DFT results

With LDA, we obtain for ordered In₀.₄Ga₀.₂Al₀.₄P (space group #160) (remark: doubtful: it includes the strain energy of another functional's geometry) an E_form of -0.38 eV atom⁻¹.